First-principles data

1. BaCu2O10PtSr2Y2 (space group Cm, #8): the spin-polarised Bethe-Salpeter equation (on G0W0's levels from HSE06) lowest d-d exciton energy (BSE) 1.86 eV